Calculated properties

GGA-PBE gives MnZn$_{3}$ (Pm-3m) (in the unit cell of MnNi$_{3}$) a computed E$_{g}$ of 0.00 eV. DFT-LDA gives SnGe (F-43m) (-1% biaxial strain in the (110) plane) a volume per atom of 27.8 Å3/atom.